Computed values

According to DFT-r2SCAN, the (11-20) Ag2CoCu surface (space group R3m) (film thickness 6.8 Å) has a workfunction of 4.1 eV.